First-principles data

Calculations on Li3Pa3USe8 [R-3m] with r2SCAN yield an avg. Bader vol. (Li) of 4.1 Å³, an avg. Bader vol. (Pa) of 22.2 Å³, an avg. Bader vol. (U) of 21.5 Å³ and an avg. Bader vol. (Se) of 35.3 Å³.
Calculations on Sr2Pd3Ga2 [C2/m] with r2SCAN yield an avg. Bader vol. (Sr) of 20.1 Å³, an avg. Bader vol. (Pd) of 24.7 Å³ and an avg. Bader vol. (Ga) of 19.6 Å³.
With r²SCAN+U, we obtain for Rb2Ni2PoO6 [C2/m] an avg. Bader vol. (Rb) of 22.9 Å³, an avg. Bader vol. (Ni) of 9.4 Å³, an avg. Bader vol. (Po) of 12.2 Å³ and an avg. Bader vol. (O) of 14.3 Å³.
Calculations on SrAgMgF6 [P42nm] with r2SCAN yield an avg. Bader vol. (Ag) of 15.8 Å³, an avg. Bader vol. (Sr) of 17.0 Å³, an avg. Bader vol. (Mg) of 4.6 Å³ and an avg. Bader vol. (F) of 15.8 Å³.
Calculations on Mg3Rh4Sn4 [Immm] with r2SCAN yield an avg. Bader vol. (Mg) of 6.2 Å³, an avg. Bader vol. (Rh) of 24.9 Å³ and an avg. Bader vol. (Sn) of 21.0 Å³.
With r2SCAN, we obtain for La8Ge5Sb [I-4] an avg. Bader vol. (La) of 25.1 Å³, an avg. Bader vol. (Ge) of 36.0 Å³ and an avg. Bader vol. (Sb) of 41.0 Å³.
Calculations on Gd2SbI2 [P-3m1] with r²SCAN+rVV10 yield an avg. Bader vol. (Gd) of 19.5 Å³, an avg. Bader vol. (Sb) of 40.5 Å³ and an avg. Bader vol. (I) of 47.8 Å³.
Calculations on Zn3AsICl2 [Pm] with r²SCAN+rVV10 yield an avg. Bader vol. (Zn) of 15.5 Å³, an avg. Bader vol. (As) of 30.6 Å³, an avg. Bader vol. (I) of 42.8 Å³ and an avg. Bader vol. (Cl) of 31.7 Å³.